Calculated properties

| Formula | Theory | Spacing [Å] |
|---|---|---|
| Mo(110) on a LiGaO2(100) substrate | r2SCAN+rVV10 | 1.91 |
| Ru(0001) on a Mo2N(100) substrate | r2SCAN+rVV10 | 2.18 |
| Ir(111) on a Sc2O3(110) substrate | r2SCAN+rVV10 | 1.97 |
| CuZn(110) on MgSiN2(010) (β-NaFeO2 structure) | r2SCAN+rVV10 | 1.88 |
| Mo(110) on NaF(001) (rock salt structure) | r2SCAN+rVV10 | 2.47 |
| TiN(001) on a tetragonal zirconia-structured ZrO2(101) substrate | r2SCAN+rVV10 | 1.91 |
| Au(001) on a Ti-terminated Ti5Si3(0001) substrate | r2SCAN+rVV10 | 1.05 |
| Ag(111) on a Sc2Si2O7(110) substrate | r2SCAN+rVV10 | 2.37 |
| Pd(111) on a baddeleyite-structured ZrO2(001) substrate | r2SCAN+rVV10 | 1.65 |
| CuPd(110) on a layered boron nitride-structured BN(0001) substrate | r2SCAN+rVV10 | 2.95 |
| In(101) on a Ti2N(101) substrate | r2SCAN+rVV10 | 1.92 |
| Pt3Sn(111) on a PbO(001) substrate | r2SCAN+rVV10 | 2.60 |
| Mo(110) on a MgCO3(10−14) substrate | r2SCAN+rVV10 | 2.06 |
| Pd(001) on TaSi2(11−21) (C40 structure) | r2SCAN+rVV10 | 1.58 |
| Pd(111) on Ga2O3(010) (β-gallia structure) | r2SCAN+rVV10 | 1.90 |
| Bi(0001) on an YTaO4(010) substrate | r2SCAN+rVV10 | 2.43 |